* Si36N22C28H54 model of a-SiCN:H at 39 at% H, reaction Si-N + HF → Si-F + H-N of one molecule with one Si-N bond, at one 1.73 Å bond picked as typical, with the attacked Si bonded to 1 H and 3 N, and the leaving N to 3 Si at angles of 100° and 131° to the bond, with the molecule beside it, before it reacts: r²SCAN+rVV10 (remark: the glass is a bond-switching model) Bader atomic charge Q of the attacked silicon centre 2.99 e, net Bader charge on the departing N -2.30 e, atoms-in-molecules (AIM) net charge of the molecule's fluorine -0.80 e, Bader charge on the transferred H atom 0.71 e